First-principles data

According to HISS, an O vacancy near the interface of SiO2 on Si(001) under 1.5% biaxial tension (2.7 Å into the amorphous SiO2 from interface 1, at a site bonded to 2 Si) (remark: one site in one model; shallow levels aren't counted) has a charge state stable for all Fermi levels in the Si band gap of 0.00 e.